Computed values

We ran RPBE-D3//r2SCAN+rVV10 on SiF$_{4}$ adsorbed on the clean m-HfO$_{2}$(001) surface (molecular adsorbate, areal density 0.95 nm⁻²) (remark: not checked against measurements; the surface is metastable, as it has a lower form; at best metastable, as a reacted form is lower in r2SCAN+rVV10; a bond of the surface opens) and found that its adsorption energy, defined as E(adsorbate/surface) − E(surface) − E(free adsorbate) is -1.48 eV.